Calculated properties

With r2SCAN with semicore states, we obtain for an O atom (bonded to 4 Zn at 1.94 to 2.02 Å) in amorphous In-Ga-Zn oxide (In:Ga:Zn = 2:1:2) (defect-free, quenched sample 5) (remark: such values missed their lab check; a learned potential made the glass) a ¹⁷O quadrupole coupling C_Q (eQV_zz/h) of -1.97 MHz.
Calculations on a surface In atom (bonded to 3 P, and to O of the adsorbate; 0.5 Å below the adsorbate-free surface's top heavy atom; one of 2 alike) beside intact adsorbed MoO2Cl2 on bare InP(110) (coverage 0.68 per nm²) with PBEsol ΔSCF on r2SCAN+rVV10 geometries (remark: its lab check passed, but had no case like this; its calibration, in a metal, may not carry over) yield an E_B(In 3d5/2) (adsorbate-free surface E_vac = 0, calibrated to one experimental line) of 449.17 eV.
With HSE06 on r2SCAN geometries, we obtain for crystalline GaAlAs₂ (P-4m2) with 6.8×10²⁰ cm⁻³ of Te impurities at 3.12% As-site occupancy (chemically ordered alloy, periodic neutral impurities, r2SCAN lattice of the undoped host, spin-orbit coupling neglected) (remark: this method missed its lab check; the sampled k-points may miss some valleys) a Fermi energy measured from the top of the valence band of 2.202 eV, an upward shift of the absorption onset energy of 0.335 eV, an electron optical effective mass of 0.323 m0 and a bare free-carrier plasmon energy of 1.71 eV.
Calculations on the aqueous oxidation of the Si-Ge bond of Si(OH)2-Ge on an edge of a ten-atom cage cut from silicon and capped with H, as on a (100) face, with Si elsewhere (a cluster model of SiGe) by peracetic acid (with 3 extra water molecules treated explicitly, 1 mol L⁻¹ etchant, oxidation via a multistep mechanism) with r2SCAN-D4/SMD//B3LYP-D4 (remark: this method missed its lab check; ωB97M-V's barriers for Ge and SiGe are far above those from measured etch rates) yield a ΔG‡(25 °C, largest rise from reactants or any earlier minimum) of 53.8 kJ/mol and a log10 of the per-bond transition state theory rate in s⁻¹ at 25 °C in 1 M etchant of 3.4.
Calculations on an O atom (bonded to 1 Ga and 3 Zn; 2.97 Å from the defect) at interstitial H (charge -1; as H on metal; nearest metals Zn at 1.6 Å, Zn at 1.8 Å, Ga at 2.8 Å, Zn at 2.9 Å and Zn at 2.9 Å) in amorphous GaZnO_x (Ga/Zn = 1/1) with LAK on r2SCAN geometries (remark: such values missed their lab check; a learned potential made the glass; usually not the lowest form at this charge) yield a ¹⁷O quadrupole coupling C_Q (eQV_zz/h) of -2.81 MHz.
With harmonic transition-state theory on rev-vdW-DF2, we obtain for the reaction Ni(tmeda)Cl* + AlH(CH3)2Cl* → Ni(tmeda)(CH3)Cl* + AlH(CH3)Cl* on Al-terminated Ni2Al3(10-11) (tmeda: tetramethylethylenediamine) (remark: this method missed its lab check on barriers; the barrier may be far too high, as the path may not begin at the reactant's lowest pose) a log10 of the forward rate coefficient in s⁻¹ per surface site at 200 °C, for unit coverages of the reactants of -6.5, a log10 of the forward rate coefficient in s⁻¹ per surface site at 300 °C, for unit coverages of the reactants of -3.1 and a log10 of the forward rate coefficient in s⁻¹ per surface site at 400 °C, for unit coverages of the reactants of -0.7.
With rev-vdW-DF2//r2SCAN+rVV10, we obtain for the reaction O-InMe2* + H2Se → O-InMe(SeH)* + CH4 (co-reactant's ligand exchange; following O-H* + InMe3 → O-InMe2* + CH4; the grafted In is bonded to one O and one OH of the surface) on α-cristobalite SiO₂(101) at a hydroxyl coverage of 4.9 nm⁻² (one OH per silanol Si) (calculated in a cell of 1.63 square nanometers) (remark: r2SCAN+rVV10 missed its lab check on barriers) a forward barrier from the adsorbed state of 0.77 eV, a saddle-point energy relative to the reactant asymptote of 0.35 eV and a reverse barrier from the adsorbed products of 1.79 eV.
With ωB97M-V//ωB97X-D3(BJ), we obtain for the gas-phase abstraction pathway from Ga(C₂H₅)₃ + CF₃ to Ga(CH₃CH)(C₂H₅)₂ + CHF₃ a ΔH_rxn at 298 K of -54.0 kJ/mol, a Δ_rG(100 °C, 1 bar) of -56.3 kJ/mol, a Δ_rG(200 °C, 1 bar) of -57.0 kJ/mol, a Δ_rG(300 °C, 1 bar) of -57.7 kJ/mol and a Δ_rG(400 °C, 1 bar) of -58.4 kJ/mol.
Calculations on gaseous Sn(allyl)Cl3⁺ (doublet, cation of: (allyl)trichlorotin) with ωB97X-D3(BJ) yield a largest Cl-Sn-allyl angle of 126 degrees.
With r2SCAN on HSE06 geometries, we obtain for C on O's site next to Y on Hf's site in monoclinic HfO2 (space group P21/c) (charge 0, spin 1/2, on the O site with 3 Hf at a mean 2.08 Å, about C1 symmetry, nucleus: Hf with 7 O at 2.04 to 2.24 Å, 3.15 Å from the atom with the most spin) (remark: the isotropic part lacks core polarization) a ¹⁷⁷Hf Fermi contact hyperfine interaction of 24.3 MHz and a ¹⁷⁷Hf anisotropic hyperfine parameter b (A∥ = a + 2b) of 1.56 MHz.
Calculations on N on O's site with added H near the interface of amorphous SiO2 on amorphous InGaZnO4 (1.3 Å into the amorphous InGaZnO4 from interface 1) with hybrid DFT (HSE06) (remark: one site in one model; the glass itself may hold the carrier; the passivant doesn't stay bonded at the defect; includes a wider rearrangement of the stack; an unsure charge correction; this method missed its lab check) yield a trap energy E_T − E_V for the +6/0 transition, with respect to the a-InGaZnO₄ valence band of 2.03 eV.
With ωB97M-V/SMD//B3LYP-D4, we obtain for aqueous-phase HF₂⁻-induced Zn–O cleavage of Zn(OH)(H₂O)₂–OIn(OH)₂(H₂O) (a cluster representing an oxide of In, Ga, Zn or Sn, such as IGZO or ITO) (3 extra explicit H2O, [etchant] = 1 M, incoming ligand coordinates to the metal first) (remark: this method missed its lab check; the metal has fewer neighbors than in many solids, so may react far more easily than its film; the metal may hold too few waters; ωB97M-V's barriers on metals are below measured ones; forms with a further bridge, which can be much lower, were left out) a ΔG‡ component at 25 °C from the electronic energy in vacuum of 2.9 kJ/mol, a continuum solvation contribution to the Gibbs energy of activation at 25 °C of 29.2 kJ/mol, a zero-point energy contribution to the Gibbs free energy of activation at 25 °C of -4.0 kJ/mol, a thermal contribution to the activation enthalpy (excluding zero-point energy) at 25 °C of -2.3 kJ/mol and a −TΔ‡S (25 °C) of 4.5 kJ/mol.
Calculations on Fe on Ga's site next to Mg on Ga's site in wurtzite GaN (space group P63mc) (charge -1, Cs symmetry, local vibrational mode: the highest of 3, in a phonon gap) with DFT (r2SCAN) yield a proportion of the vibrational mode's kinetic energy localised on the magnesium of the defect of 0.40, a fraction of the mode's kinetic energy on a nearby Ga atom (largest contribution among 5 such atoms) of 0.09, a squared amplitude of the normalised mass-weighted eigenvector on a nearby Ga atom (2nd largest value among 5 such atoms) of 0.08, a mode kinetic energy fraction on the 3rd-largest contributor of 5 nearby Ga atoms of 0.07, a fraction of the mode's kinetic energy on an N atom 2.03 Å from the defect's Mg (larger fraction of 2 such atoms) of 0.04 and a fractional contribution of a nearby gallium atom to the kinetic energy of the mode (4th highest of 5 such contributions) of 0.03.
Calculations on the (Hf_{Al}–Ge_{Al}) defect complex in Al1 N1 (Q = -1, S = 1/2, point group ~Cs) with DD-PBE0 on HSE06 geometries yield a net spin magnetization summed over all Al sites of 0.18 electrons, a net spin magnetization summed over all Ge sites of 0.17 electrons, a net spin magnetization summed over all Hf sites of 0.37 electrons and a net spin magnetization summed over all N sites of 0.29 electrons.
With DFT (PBEsol), we obtain for a perovskite BaZrO₃ supercell of 8 formula units with 1 Ba replaced by La and another 1 by Na (most favorable arrangement found, cell and ions relaxed, space group P4̄m2, referred to pseudo-cubic axes a ≤ b ≤ c) (remark: the same calculation in r2SCAN+rVV10 missed its lab check) a soft TO mode frequency for E ∥ a of 57 1/cm, a soft-mode frequency ω_s in the b direction of 57 1/cm, a wavenumber of the soft transverse optical phonon polarised along c of 49 1/cm, a fractional soft-mode contribution to ε_ion along a of 0.18, a relative contribution of the soft mode to the lattice dielectric constant along b of 0.18 and a ratio of the soft-mode dielectric strength to the ionic permittivity along c of 0.39.
With PBEsol on rescaled r2SCAN geometries, we obtain for a free-standing 0.7 nm thick (110) film of Nb (space group Im-3m) (3 atomic layers, with 6.4 H atoms/nm² adsorbed in an ordered layer on the top face) (remark: not checked against measurements) an adsorption energy per H atom relative to ½ H₂ (negative = bound, no ZPE) of -1.04 eV.
Calculations on Si–Si bond rupture in aqueous medium with HF₂⁻ as the etching species (silicon represented by the cluster Si(SiH₃)F₂–SiH₃) (6 extra explicit H2O, [etchant] = 1 M, associative pathway) with ωB97M-V/SMD//B3LYP-D4 (remark: this method missed its lab check) yield an electronic energy of the entrance-channel complex relative to the separated-reactant asymptote of -38.0 kJ/mol, a ΔE_elec of TS1 (Si-F formation) vs. separated reactants of -25.1 kJ/mol, an electronic energy ΔE of the first intermediate (an adduct) with the separated reactants as zero of -51.9 kJ/mol, a SCF energy of TS2 relative to the separated reactants, Si-F bond making with H transfer of -26.2 kJ/mol, an electronic energy of the second reaction intermediate (adduct) measured from the reactants at infinite separation of -49.0 kJ/mol and an electronic energy of the third intermediate relative to the separated reactants, with the bond broken and a new group on the center of -29.5 kJ/mol.
Calculations on the short-circuited Hf/wz-ZnO/Hf heterostructure with all layers (0001)-oriented (8 cation planes thick, hcp Hf strained to fit the film, single domain, planes counted from the interface that the polarization points away from) with r2SCAN+rVV10 (remark: not checked against measurements; an interface reacted) yield a polar cation–anion off-centring along the film normal in cation layer 7 of 0.74 Å and a polar cation–anion off-centring along the film normal in cation layer 8 of -2.01 Å.
With dielectric-dependent r2SCAN hybrid on r2SCAN geometries, we obtain for substitutional Ti on the Ga site at the As-core 90° Shockley partial in As1 Ga1 (space group F4̄3m, cubic) (Burgers vector 1/6⟨112⟩, line along ⟨110⟩, glide plane (111), core structure: glide set, with the double-period reconstruction, one defect per 16.0 Å of line) (remark: the same calculation in r2SCAN missed its lab check in Si; includes the potential of a charged line, which depends on the cell) a binding energy to the dislocation (positive = attractive) for a mid-gap Fermi level, charge state -1 at the core and 0 in the bulk of 0.91 eV.
Calculations on one impact of a neutral 50 eV Ar atom on self-supported h-BN sheet one atomic layer thick (incident at 30° from the normal, on a line that passes 1.61 Å from B at the top and 0.39 Å from N at the top, slab at 0 K, at the moment of the greatest force on the projectile) with PBEsol on r2SCAN geometries (remark: not checked against measurements; one trajectory, not a mean) yield a potential energy V (zero for the slab at rest with the projectile far away) of 15.53 eV.
Calculations on Ni solute atom in the Σ7 (321)/[1̄11] symmetric tilt GB in face-centred cubic Cu (solute on the most highly compressed Cu site, 0.96 nm² of boundary per solute atom) with DFT (r2SCAN) (remark: this method missed its lab check) yield an E_seg relative to a substitutional site in bulk Cu (negative if bound) of 0.10 eV.
With rev-vdW-DF2, we obtain for the band of the symmetric Si-C stretch of CH3 bonded to Si (one mode per cell) at the reacting site after the step SiMe3(NMe2) → SiMe3* + NMe2* on Mo(110), with half a layer of O in threefold hollows (2×1) (1.1 nm² cell) (remark: not checked against measurements; the product may have lower forms) an IR intensity per cell with the field normal to the surface of 0.3 km/mol.
Calculations on a Ga atom (with a share of the trapped electrons; neighbours O at 1.87, 1.87 and 1.88 Å; nearest metal Ga at 2.44 Å; 1.56 Å from the defect) at an O vacancy (charge 0; the missing O was bonded to 2 Ga and 1 Zn; nearest metals Ga at 1.6 Å, Ga at 1.7 Å, Zn at 2.7 Å, Ga at 3.4 Å and Zn at 3.5 Å) in amorphous In-Ga-Zn oxide (In:Ga:Zn = 2:3:1) with LAK ΔSCF on r2SCAN geometries (remark: not checked against measurements; a learned potential made the glass) yield a Ga 2p BE shift vs. mean Ga BE of the defect-free film of -0.25 eV.
Calculations on gaseous Mg(NEtMe)(OH) (name: (ethylmethylamido)(hydroxo)magnesium) with binary-encounter-Bethe (BEB) theory on G0W0 levels//ωB97X-D3(BJ) (remark: not checked against measurements) yield a total ionisation cross section σ_ion for 8 eV electrons of 0.0634 Å², a total ionisation cross section σ_ion for 10 eV electrons of 0.505 Å², a total ionisation cross section σ_ion for 12 eV electrons of 1.22 Å², a total ionisation cross section σ_ion for 15 eV electrons of 2.97 Å², a total ionisation cross section σ_ion for 20 eV electrons of 6.59 Å² and a total ionisation cross section σ_ion for 30 eV electrons of 11.7 Å².